Computed values

crystal & space group & case & theory & remark & isotropic hyperfine parameter a for ²⁷Al [MHz] & ²⁷Al anisotropic hyperfine constant b (A∥ = a + 2b) [MHz] \\
\hline
AlN & - & rhenium incorporated on the aluminum sublattice, charge +3, spin 1/2, about Cs symmetry, nucleus: Al with 4 N at 1.84 to 2.06 Å, 3.12 Å from the atom with the most spin, mean of 2 alike & PBEsol on HSE06 geometries & the isotropic part lacks core polarization & 7.53 & 0.87 \\
α-Al2O3 & R-3c & Tc on Al's site, charge -1, spin 1/2, about C3 symmetry, nucleus: Al with 6 O at 1.87 to 1.98 Å, 2.65 Å from the atom with the most spin & r²SCAN on HSE06 geometries & the isotropic part lacks core polarization & -6.60 & 1.02 \\